First-principles data

Calculations on a (010)-oriented monoclinic Ga3Al3As3Bi2Sb surface (space group Cm) (film thickness 12.8 Å) with LAK (remark: doubtful: it includes the strain energy of another functional's geometry) yield a specific surface energy of 0.45 J/m2.